Computed values

Within r2SCAN, Ag2CuAl (P2/m) (remark: doubtful) is found to have an energy relative to the Cm order with 100% unlike pairs of 13.06 meV/atom.